## CrN2Nb2Ta (100) surface (space group No. 129), thickness t = 4.6 Å
DFT (r2SCAN) results
mean nearest-neighbour (NN) spacing: 2.017 Å
geometric slab thickness excluding atomic radii: 3.272 Å
minimum interatomic distance: 1.958 Å

## Au2InZr3 (110) surface (space group No. 123), thickness t = 8.7 Å
DFT (r2SCAN) results
mean nearest-neighbour (NN) spacing: 2.929 Å
geometric slab thickness excluding atomic radii: 6.931 Å
minimum interatomic distance: 2.862 Å

## AgMo5 (100) surface (space group No. 10), thickness t = 5.3 Å
DFT (r2SCAN) results
mean nearest-neighbour (NN) spacing: 2.465 Å
geometric slab thickness excluding atomic radii: 3.773 Å
minimum interatomic distance: 2.364 Å

## CrMoNbTa (110) surface (space group No. 216), thickness t = 4.4 Å
DFT (r2SCAN) results
mean nearest-neighbour (NN) spacing: 2.531 Å
geometric slab thickness excluding atomic radii: 2.252 Å
minimum interatomic distance: 2.494 Å

## HfSe2Te2Ti (space group No. 8), freestanding sheet, 3 monolayers
r2SCAN+D3(BJ) results
mean nearest-neighbour (NN) spacing: 2.655 Å
thickness between the outermost atoms: 16.53 Å
average layer-to-layer distance: 6.498 Å

## Co3Fe5Pt2 (110) surface (space group No. 123), thickness t = 7.7 Å
DFT-PBEsol results
mean nearest-neighbour (NN) spacing: 2.435 Å
geometric slab thickness excluding atomic radii: 5.997 Å
minimum interatomic distance: 2.340 Å

## pyroxene CaGe2O6Zn (001) surface, thickness t = 10.5 Å
hybrid DFT (HSE06) results
mean nearest-neighbour (NN) spacing: 1.822 Å
geometric slab thickness excluding atomic radii: 9.364 Å
minimum interatomic distance: 1.713 Å

## Ni8Sb (001) surface (space group No. 139), thickness t = 5.4 Å
DFT (r2SCAN) results
mean nearest-neighbour (NN) spacing: 2.421 Å
geometric slab thickness excluding atomic radii: 4.280 Å
minimum interatomic distance: 2.396 Å

## Ba8Pd2Pt3 (110) surface (space group No. 12), thickness t = 7.6 Å
DFT (r2SCAN) results
mean nearest-neighbour (NN) spacing: 3.038 Å
geometric slab thickness excluding atomic radii: 5.687 Å
minimum interatomic distance: 2.975 Å

## HgPbO3 (space group R-3), (11-20) surface, 5.8 Å film
DFT (r2SCAN) results
mean nearest-neighbour (NN) spacing: 2.052 Å
geometric slab thickness excluding atomic radii: 5.213 Å
minimum interatomic distance: 1.996 Å

## Ge2NdRh2 (100) surface (space group No. 139), thickness t = 8.2 Å
DFT-PBEsol results
mean nearest-neighbour (NN) spacing: 2.554 Å
geometric slab thickness excluding atomic radii: 6.445 Å
minimum interatomic distance: 2.400 Å

## MnNi3 (100) surface (space group No. 139), thickness t = 8.8 Å
DFT-PBEsol results
mean nearest-neighbour (NN) spacing: 2.431 Å
geometric slab thickness excluding atomic radii: 7.166 Å
minimum interatomic distance: 2.390 Å

## HgK2Te2 (010) surface (space group No. 12), thickness t = 14.1 Å
hybrid DFT (HSE06) results
mean nearest-neighbour (NN) spacing: 2.989 Å
geometric slab thickness excluding atomic radii: 10.87 Å
minimum interatomic distance: 2.610 Å

## Co5Ni2Rh (100) surface (space group No. 59), thickness t = 8.1 Å
DFT-PBEsol results
mean nearest-neighbour (NN) spacing: 2.424 Å
geometric slab thickness excluding atomic radii: 6.113 Å
minimum interatomic distance: 2.399 Å

## AlMnNiRh (110) surface (space group No. 216), thickness t = 6.2 Å
DFT-PBEsol results
mean nearest-neighbour (NN) spacing: 2.481 Å
geometric slab thickness excluding atomic radii: 4.299 Å
minimum interatomic distance: 2.403 Å

## AgPdZn2 (110) surface (space group No. 225), thickness t = 4.3 Å
DFT (r2SCAN) results
mean nearest-neighbour (NN) spacing: 2.619 Å
geometric slab thickness excluding atomic radii: 2.476 Å
minimum interatomic distance: 2.561 Å